Calculated properties

* YScAs2O8 [I-4m2]: HLE16 hole mass (harmonic mean over directions) 3.719 m_e
* Sn3Si2Ge [Imm2]: LAK hole mass (harmonic mean over directions) 0.116 m_e
* Mg2SnSiN4 [I-42m]: PBEsol+D3(BJ) hole mass (harmonic mean over directions) 1.353 m_e
* NaLiIn2Se4 [I-4]: LDA hole mass (harmonic mean over directions) 0.463 m_e
* In4S4TeSe [C2/m]: r²SCAN hole mass (harmonic mean over directions) 0.362 m_e
* Ba3In2O5Se [P4/mmm]: mTASK hole mass (harmonic mean over directions) 1.080 m_e
* Sc3LuO6 [P3m1]: optPBE-vdW hole mass (harmonic mean over directions) 0.903 m_e
* CaWSe4 [I41/a]: GGA-PBEsol hole mass (harmonic mean over directions) 0.871 m_e, shear modulus (Hill average) 9.85 GPa, Young's modulus (Hill average) 27.13 GPa, elastic constant C11 62.51 GPa, elastic constant C12 30.83 GPa, elastic constant C13 29.14 GPa
* BeAg2GeSe4 [I-42m]: HSE hole mass (harmonic mean over directions) 0.275 m_e
* Sr4SnPbO8 [C2/m]: r²SCAN (remark: doubtful) hole mass (harmonic mean over directions) 4.486 m_e
* Cs2H2FBr3 [Fmm2]: GGA-PBEsol hole mass (harmonic mean over directions) 1.037 m_e
* CdZn4STe4 [Imm2]: r²SCAN+rVV10 hole mass (harmonic mean over directions) 0.248 m_e
* BaAgPO4 [I-4]: r²SCAN (remark: doubtful) hole mass (harmonic mean over directions) 6.596 m_e
* SrAl2C2 [P-3m1]: GGA-PBEsol hole mass (harmonic mean over directions) 0.446 m_e, shear modulus (Hill average) 105.3 GPa, Young's modulus (Hill average) 245.1 GPa, elastic constant C11 270.1 GPa, elastic constant C12 51.41 GPa
* Au2Al2SeS3 [Pm]: r²SCAN+rVV10+SOC hole mass (harmonic mean over directions) 0.304 m_e, energy of mixing from AuAlS2 and AuAlSe2 in the Pccm structure 1.278 meV/atom
* LaY3TeSe3At4 [Cm]: r²SCAN+D3(BJ) (remark: doubtful) hole mass (harmonic mean over directions) 0.724 m_e
* CsKPdICl3 [Pm]: HISS (remark: doubtful) hole mass (harmonic mean over directions) 1.552 m_e
* K2PBr5 [C2]: LDA hole mass (harmonic mean over directions) 1.645 m_e
* Cd2SiSeS3 [P1]: r²SCAN (remark: doubtful) hole mass (harmonic mean over directions) 0.760 m_e
* K2NaAu3C6 [C2/m]: WC hole mass (harmonic mean over directions) 0.785 m_e
* Na2Hf3ZrN6 [Cm]: r²SCAN (remark: doubtful) hole mass (harmonic mean over directions) 0.481 m_e
* Li4SnSiS6 [Cm]: r²SCAN (remark: doubtful) hole mass (harmonic mean over directions) 1.545 m_e
* Ba4AsSe2Cl [P2/m]: r²SCAN hole mass (harmonic mean over directions) 0.526 m_e
* Al3GaTe2SeS [Cm]: rVV10 hole mass (harmonic mean over directions) 0.409 m_e, shear modulus (Hill average) 14.46 GPa, Young's modulus (Hill average) 36.83 GPa, highest zone-centre vibration of the computed cell 431.6 cm⁻¹, Poisson's ratio (Hill average) 0.274
* LiTaRuGe [F-43m]: WC hole mass (harmonic mean over directions) 0.579 m_e
* TaAsO5 [P4/nmm]: LDA (remark: doubtful) hole mass (harmonic mean over directions) 2.563 m_e
* MgCd2Zn5Te8 [P3m1]: AK13 hole mass (harmonic mean over directions) 0.491 m_e
* ScAg3As2O8 [C2/m]: vdW-DF-C09 (remark: doubtful) hole mass (harmonic mean over directions) 3.506 m_e
* KLa2FeO6 [R-3]: optPBE-vdW hole mass (harmonic mean over directions) 2.148 m_e, largest spin moment on one atom 2.358 μB
* CdGaAsS [R3m]: GGA-PBEsol hole mass (harmonic mean over directions) 0.095 m_e, shear modulus (Hill average) 29.27 GPa, Young's modulus (Hill average) 76.47 GPa, elastic constant C11 109.1 GPa, elastic constant C12 43.34 GPa
* Be3Cd2STe4 [Cm]: r²SCAN hole mass (harmonic mean over directions) 0.391 m_e, highest zone-centre vibration of the computed cell 513.9 cm⁻¹, energy of mixing from Be5STe4 and Cd5STe4 in the Imm2 structure 59.94 meV/atom
* tetragonal antiperovskite Li2HOCl: optB88-vdW hole mass (harmonic mean over directions) 1.367 m_e